First-principles data

formula & symmetry & system & method & ionisation energy [eV] \\
\hline
ZrSnS$_{4}$ & Pmc2$_{1}$ & sheet, 2 layers & rVV10 & 6.7 \\
LuSbI6 & C2 & sheet, 3 layers & HISS & 6.9 \\
ordered PbSe$_{0.4}$Te$_{0.6}$ & R-3m & (11-20) face, 4.5 Å film & HSE06 & 5.1 \\
cubic magnesium silicide & - & (311) face, 17.2 Å film & HSE06 & 4.0 \\